At the PBEsol level, the (010) surface of BaSrCuO3 [Imm2] (8.1 Å film) shows a surface energy per unit area of 0.79 J m⁻².
At the r²SCAN level, the Va_Br (q = 0) defect in CsVBr3 [P63/mmc] (30-atom cell) (remark: not the ground state) shows an average nearest-neighbor outward relaxation at the defect site of -0.016 Å and a maximum host-atom displacement of 0.113 Å.
At the RPBE level, the (0001) surface of Zr2Ta3 [R-3m] (4.9 Å film) (remark: doubtful: it includes the strain energy of another functional's geometry) shows a surface energy per unit area of 1.62 J m⁻².
At the PBE level, a (100) slab of ordered Sn0.25Si0.25Ge0.5 [C2/m] (20.5 Å film, hydrogen-capped) (remark: doubtful: the gap is so narrow that the bands may be crossed or inverted) shows a calculated minimum direct band gap of 0.039 eV.
According to PBEsol, a (10-10) slab of PbCdS2 [R-3m] (3.5 Å film) has an EA of 3.76 eV.
At the PBE level, a (11-20) slab of AlN (9.4 Å film) shows a surface energy per unit area of 2.21 J m⁻².
According to PBEsol, Mg4ZnO5 [C2/m] has an average volume per atom of 9.4 Å3/atom.
At the LDA level, YLuTa2O8 [C2] shows an average volume per atom of 11.6 Å3/atom.